Simulation summary

| Compound | System | Functional | Remark | Segregation energy E_seg (zero: solute substituting in bulk IrAl, negative: bound) [eV] |
|---|---|---|---|---|
| substitutional S at the Ir site of the Σ5 (310)[001] symmetric tilt grain boundary in CsCl-type IrAl | substitutional at the most open Ir site, one solute per 0.85 nm² | DFT (r2SCAN) | not checked against measurements; the solute relaxes over 1 Å off that site | -2.12 |